Computed values

At the DFT-PBE level, CsBaNbSe4 in P21 shows a computed least direct gap of 1.86 eV.
At the HSEsol level, TlAlSe3 in Cc shows a magnetic moment of 0.00 μB/atom.
At the DFT-r2SCAN level, LiSr2Mn2Sb4 in P4mm shows a magnetic moment of 0.00 μB/atom.
At the r2SCAN+U level, Na2Mn2As2O7(AsO4) in P1 (remark: the magnetic order is undecided) shows a magnetic moment of 0.50 μB/atom.